Calculated properties

| formula | space group | case | method | remark | result |
|---|---|---|---|---|---|
| tin diselenide | - | ultrathin sheet | r2SCAN meta-GGA | - | lowest zone-center optical phonon frequency (negative if imaginary) 112.2 cm^-1 |
| Mg-Au-Pd compound Mg6AuPd | P4/mmm | - | EAM (force field) | - | lowest zone-center optical phonon frequency (negative if imaginary) 70.75 cm^-1 |
| C2N4NbTa4Ti | P3m1 | - | MACE-MPA-0 (machine-learned potential) | - | lowest zone-center optical phonon frequency (negative if imaginary) 35.38 cm^-1 |
| titanium orthosilicate | Cmmm | (001) biaxial strain, ε = +2% | DFT (PBE) | doubtful | lowest zone-center optical phonon frequency (negative if imaginary) -106.3 cm^-1; average ε∞ 5.806 |
| zinc-blende silicon carbide | - | (001) biaxial strain, ε = +3% | DFT (PBE) | - | lowest zone-center optical phonon frequency (negative if imaginary) 738.8 cm^-1 |
| Li-Ca-Ga compound LiCaGa2 | F-43m | - | PET-MAD-S 1.6 (machine-learned potential) | - | lowest zone-center optical phonon frequency (negative if imaginary) 121.2 cm^-1 |
| InGaAlSb3 | Cm | - | MACE-MPA-0 (machine-learned potential) | - | lowest zone-center optical phonon frequency (negative if imaginary) 51.53 cm^-1 |
| La-Au compound LaAu | Cmcm | (001) biaxial strain, ε = -0.5% | r2SCAN meta-GGA | - | lowest zone-center optical phonon frequency (negative if imaginary) 61.02 cm^-1 |